Simulation summary

compound & space group & system & functional & remark & smallest-magnitude principal component of the indium-115 hyperfine interaction [MHz] & ¹¹⁵In A-tensor principal component (middle in magnitude) [MHz] & ¹¹⁵In hyperfine A-tensor eigenvalue with the largest absolute value [MHz] \\
\hline
bixbyite In2O3 & Ia-3 & iron atom occupying an indium lattice site, charge +2, spin 3/2, on the In site with 6 O at a mean 2.18 Å, about S6 symmetry, nucleus: In with 6 O at 2.10 to 2.33 Å, 3.33 Å from the atom with the most spin, mean of 6 alike & DFT-HSE06 & the isotropic part lacks core polarization & 16.9 & 17.0 & 22.2 \\
GaInO4Zn & P2/m & mercury atom occupying a gallium lattice site, Ga and Zn ordered in rows, charge 0, spin 1/2, about Cs symmetry, nucleus: In with 6 O at 2.15 to 2.22 Å, 5.67 Å from the atom with the most spin, mean of 2 alike & DFT-HSE06 & the isotropic part lacks core polarization & -26.5 & -28.0 & -28.2 \\
zinc-blende InP & - & phosphorus monovacancy, charge 0, spin 1/2, about D2d symmetry, nucleus: In with 3 P at 2.57 to 2.65 Å, with the most spin, mean of 4 alike & DFT-HSE06 & this charge is never the stable one; a mean over unlike nuclei or directions; the isotropic part lacks core polarization & 898 & 904 & 1010 \\